compound	symmetry	system	functional	result	measured
trigonal CsKNaP	P3̄m1	(101̄0) surface plane, t_film = 4.5 Å	HSE12s	theoretical direct gap Eg,dir 0.363 eV	-
Al2Se3	Cm	-	HLE16	theoretical energy gap 2.16 eV	Al2Se3 (defect wurtzite, P63mc): band gap = 3.1 eV (300 K)